Computed values

MgIrPtZn in F-43m, point defect Ag$_{Pt}$, site fraction 1/8 by r2SCAN => substitution energy 1.23 eV
Zr$_{3}$AlC$_{2}$ MAX phase, point defect Ca$_{Zr}$ (6-fold site), site fraction 1/18 by LDA (remark: doubtful: it includes the strain energy of another functional's geometry) => substitution energy 3.75 eV
AuAl in I4/mcm, point defect Zn$_{Al}$, site fraction 1/16 by PBEsol => substitution energy 0.66 eV
TaSe2 in Cm, Si substituting for Se (site 1 of 2), 1 in 24 by HSE06+D3(BJ) => substitution energy 2.34 eV